DFT results

1. bare α-quartz SiO2(0001), closed by siloxane bridges, O atom (bonded to C and Al, and to Si of the surface) of intact adsorbed AlMe2(OiPr), coverage 0.70 per nm²: r²SCAN ΔSCF on r²SCAN+rVV10 geometries (remark: its lab check passed, but had no case like this) O 1s core ionization energy (relative to the vacuum level of the surface with no adsorbate, calibrated using one experimental peak) 537.95 eV, O 1s BE shift from the substrate signal -0.36 eV, initial-state contribution to the O 1s core-level shift relative to the substrate peak -0.14 eV, screening component of the substrate-referenced oxygen 1s binding-energy shift -0.22 eV
2. hydroxylated (001) surface of monoclinic HfO2 with 7.6 bridging OH groups per nm², surface O atom (bonded to H and 2 Hf; 0.2 Å below the adsorbate-free surface's top heavy atom) beside reacted NF3 (split into NO (with O from the slab, on O) and 3 × F (on Hf)), at a coverage of 0.95/nm²: PBEsol ΔSCF on r²SCAN+rVV10 geometries (remark: its lab check passed, but had no case like this; other products may be lower) O 1s core ionization energy (relative to the vacuum level of the surface with no adsorbate, calibrated using one experimental peak) 537.49 eV, O 1s BE shift from the substrate signal 2.08 eV
3. bare wurtzite ZnO(10-10), surface O atom (bonded to 3 Zn, and to Si of the adsorbate; 0.2 Å above the adsorbate-free surface's top heavy atom) beside the adsorbed product of the step SiH2(NEt2)2 → SiH2(NEt2)* + NEt2*, coverage 0.75 per nm²: r²SCAN ΔSCF on r²SCAN+rVV10 geometries (remark: its lab check passed, but had no case like this; the product may have lower forms) O 1s core ionization energy (relative to the vacuum level of the surface with no adsorbate, calibrated using one experimental peak) 536.84 eV, O 1s BE shift from the substrate signal 1.37 eV, initial-state contribution to the O 1s core-level shift relative to the substrate peak 0.88 eV, screening component of the substrate-referenced oxygen 1s binding-energy shift 0.49 eV
4. hydroxylated alpha-phase Al2O3 (0001) with 15.3 × 10¹⁴ bridging OH groups per cm², O atom (in C5O5W; bonded to C; 2.8 Å above the adsorbate-free surface's top heavy atom; one of 4 alike) of the adsorbed product of the step W(CO)6 → W(CO)5* + CO, at a coverage of 0.73/nm²: r²SCAN ΔSCF on r²SCAN+rVV10 geometries (remark: its lab check passed, but had no case like this; the product may have lower forms) O 1s core ionization energy (relative to the vacuum level of the surface with no adsorbate, calibrated using one experimental peak) 537.61 eV, O 1s BE shift from the substrate signal 3.37 eV, initial-state contribution to the O 1s core-level shift relative to the substrate peak 3.58 eV, screening component of the substrate-referenced oxygen 1s binding-energy shift -0.21 eV